First-principles data

O-site F dopant in a-InGaZnO4 (3 K/ps quench), EF = CBM, chemical-potential references ½F2, ½O2
functional: r²SCAN
remark: a learned potential made the glass; not checked against measurements; some sites trap no further electrons; some of its traps are shallow in r2SCAN, and may ionise in a larger cell
site-to-site standard deviation of the formation energy in charge state -1: 0.59 eV

bare (111)-oriented iridium surface, surface Ir atom (bonded to H and 9 Ir; level with the adsorbate-free surface's top heavy atom; one of 4 alike) beside reacted AsH3 (split into As (on Ir) and 3 × H (on Ir)), θ = 0.98 nm⁻²
functional: r²SCAN+rVV10
remark: other products may be lower
iridium–hydrogen bond length: 1.87 Å
shortest Ir–Ir bond: 2.64 Å
length of the longest iridium–iridium bond: 2.76 Å

OH-terminated α-cristobalite SiO2(101) with 4.9 single Si-OH groups per nm², band of the O-H stretch of hydrogen-bonded OH bonded to Hf and Si (one mode per cell) at the reacting site after the step O-H* + HfBr4 → O-HfBr3* + HBr, simulation cell of 1.6 nm²
functional: GGA-PBEsol
remark: such values missed their lab check in r2SCAN+rVV10; the product may have lower forms
harmonic vibrational frequency: 3237 cm-1

the reaction CCCHO* → CCCO* + H* on Ru(10-15)
functional: rev-vdW-DF2
remark: this method missed its lab check
reaction barrier measured from the adsorbed reactant: 0.56 eV